Computed values

- Cs2Zn3Se4 in Ibam, temperature: 300: Boltzmann equation in PET-MAD, on a structure that the potential relaxed and DFT didn't orientationally averaged κph at T = 300 K from the BTE with MLIP force constants 0.89 W/mK, MLIP-BTE lattice thermal conductivity κL in the best-conducting direction at 300 K 1.03 W/mK, lattice thermal conductivity along the least conductive direction at 300 K (BTE, machine-learned potential) 0.65 W/mK, κph anisotropy ratio (max/min, 300 K, MLFF + BTE) 1.59, mean phonon thermal conductivity κph at 300 K for isotopically pure material (Boltzmann transport, machine-learned force field) 0.90 W/mK, average phonon linewidth-to-frequency ratio at 300 K from the Boltzmann transport equation with a machine-learned interatomic potential 2.91 %
- KMgGaAl2P4 in R3m, temperature: 300: Boltzmann equation in PET-MAD, on a structure that the potential relaxed and DFT didn't orientationally averaged κph at T = 300 K from the BTE with MLIP force constants 8.44 W/mK, MLIP-BTE lattice thermal conductivity κL in the best-conducting direction at 300 K 11.27 W/mK, lattice thermal conductivity along the least conductive direction at 300 K (BTE, machine-learned potential) 2.79 W/mK, κph anisotropy ratio (max/min, 300 K, MLFF + BTE) 4.04, mean phonon thermal conductivity κph at 300 K for isotopically pure material (Boltzmann transport, machine-learned force field) 8.57 W/mK, average phonon linewidth-to-frequency ratio at 300 K from the Boltzmann transport equation with a machine-learned interatomic potential 1.03 %